DFT results

[SG4] tetragonal Mg2CaSb2 [I4/mmm]: formation energy = -0.5 eV/atom